Calculated properties

crystal	space group	case	theory	remark	result
InAl2BP4	Pm, no. 6	point defect Sn_P (site 4 of 4), site fraction 1/16	r2SCAN	-	lattice parameter a 6.656 Å; b-axis length 3.801 Å; length of lattice vector c 6.720 Å; avg. dopant–NN distance (4 neighbors) 2.585 Å; per-atom volume change ΔV/V0 1.929 %
Ti2Pd3Ag	P4/mmm, no. 123	-	PBEsol	-	lattice parameter a 2.830 Å; length of lattice vector c 11.39 Å; crystallographic density Dx 9.514 g cm⁻³; average distance from each atom to its closest neighbor 2.714 Å; minimum nearest-neighbour distance 2.674 Å
red lead (Pb3O4)	-	point defect Ge_Pb (6-fold site), site fraction 1/12	r2SCAN	-	lattice parameter a 8.810 Å; length of lattice vector c 6.458 Å; avg. dopant–NN distance (6 neighbors) 1.938 Å; per-atom volume change ΔV/V0 -4.598 %
Si4GeSn3	Pmm2, no. 25	point defect Ga_Si (site 3 of 3), site fraction 1/16	r2SCAN	-	lattice parameter a 4.175 Å; b-axis length 8.220 Å; length of lattice vector c 5.964 Å; avg. dopant–NN distance (4 neighbors) 2.522 Å; per-atom volume change ΔV/V0 0.336 %
KAsF4	C2, no. 5	-	r2SCAN	-	lattice parameter a 7.780 Å; b-axis length 4.515 Å; length of lattice vector c 6.089 Å; crystallographic density Dx 3.131 g cm⁻³; average distance from each atom to its closest neighbor 1.986 Å; average distance from K to its 10 nearest neighbors 2.977 Å
TiTcCoSn	F-43m, no. 216	-	r2SCAN	-	lattice parameter a 6.182 Å; crystallographic density Dx 9.092 g cm⁻³; average distance from each atom to its closest neighbor 2.677 Å; minimum nearest-neighbour distance 2.677 Å
Pd2AgSe4	I41/amd, no. 141	-	PBEsol	-	lattice parameter a 7.534 Å; length of lattice vector c 10.62 Å
Ta2WMoSe8	P3m1	Sb substituting for Ta (site 2 of 2), 1 in 6	rVV10	-	lattice parameter a 3.464 Å; length of lattice vector c 26.12 Å; avg. dopant–NN distance (6 neighbors) 2.825 Å; per-atom volume change ΔV/V0 2.104 %
RaPo3	P4/mbm, no. 127	point defect Sb_Po (6-fold site), site fraction 1/24	r2SCAN	-	lattice parameter a 8.457 Å; length of lattice vector c 4.507 Å; avg. dopant–NN distance (2 neighbors) 2.967 Å; per-atom volume change ΔV/V0 -0.161 %
Al6N5As	R3, no. 146	point defect Ga_Al (site 2 of 4), site fraction 1/12	PBEsol	-	lattice parameter a 5.647 Å; length of lattice vector c 15.74 Å; avg. dopant–NN distance (3 neighbors) 1.962 Å; per-atom volume change ΔV/V0 0.591 %
MoP2	Cmc21, no. 36	point defect Ag_Mo, site fraction 1/12	r2SCAN	-	lattice parameter a 3.165 Å; b-axis length 11.28 Å; length of lattice vector c 5.035 Å; avg. dopant–NN distance (7 neighbors) 2.609 Å; per-atom volume change ΔV/V0 1.533 %
trirutile Ta2VO6	-	point defect Sc_V, site fraction 1/4	r2SCAN	not the ground state	lattice parameter a 4.773 Å; length of lattice vector c 9.179 Å; avg. dopant–NN distance (6 neighbors) 2.109 Å; per-atom volume change ΔV/V0 0.810 %